amorphous InGaZnO4 (cooled at 270 K/ps), Ga atom (bonded to 5 O; to 6 O without the defect; 2.25 Å from the defect) at interstitial H (charge -1; as a hydroxyl; nearest metals Ga at 2.2 Å, Ga at 2.3 Å, Ga at 2.6 Å, Zn at 2.7 Å and Ga at 2.8 Å)
functional: HSE06 on r2SCAN geometries
remark: such values missed their lab check; a learned potential made the glass; metals trap two of the electrons, and in HSE06 such forms are almost never as stable as charge +1; includes a lasting rearrangement of the glass
quadrupole coupling C_Q of ⁷¹Ga: 17.6 MHz